Computed values

ThSbAs in No. 62 by DFT-r2SCAN => E_form -1.1 eV per atom
Rb4Be3P3Br in No. 187 by r2SCAN+rVV10 => net magnetization 0.0 Bohr magnetons per atom